DFT results

orthorhombic Pb2SBr2 (space group No. 63) | r²SCAN+rVV10 | formation enthalpy: -1.02 eV per atom